Calculated properties

Y3SnTe2 (Immm) by r2SCAN+SOC → mean density of states in a window of roughly ±0.4 eV centred on E_F 0.328 states/eV per atom